With r2SCAN, we obtain for an O atom (bonded to 2 In and 1 Ga; to 3 In and 1 Ga without the defect; 3.22 Å from the defect) at an O vacancy holding two H (charge +2; as one H on metal and a hydroxyl; the missing O was bonded to 2 In and 1 Ga; nearest metals Ga at 1.8 Å, In at 2.4 Å, Zn at 2.9 Å, In at 3.0 Å and In at 3.7 Å) in melt-quenched amorphous InGaZnO4 (quench rate 270 K/ps) (remark: not checked against measurements; a learned potential made the glass; without the cell's charged background, about 0.2 eV higher per unit of positive charge; with the core hole its sign may differ) an O 1s binding energy shift in the initial-state approximation, relative to the O mean in the pristine film of 0.74 eV and an initial-state O 1s core-level binding energy shift relative to the same atom in the defect-free structure of 0.36 eV.